Simulation summary

Crystal  Space group  System  Functional  Result  expt.
Al2SiTe  I-42d  -  r2SCAN  calculated least direct gap 1.29 eV; calculated band gap with spin-orbit coupling 1.17 eV  -
Ag5SbS4  Cmc2_1  -  r²SCAN+rVV10  formation energy -0.2 eV/atom  -
Mg2CdSe3  Cc  -  an optimally tuned hybrid (PBE-based, with a spin-orbit correction)  calculated excess of the least direct gap over the band gap, by the optimally tuned hybrid 0.00 eV  -
B2 NiSi  Pm-3m  (100) facet, non-spin-polarized  r2SCAN  work function 5.0 eV  NiSi (Pnma): work function = 4.82 eV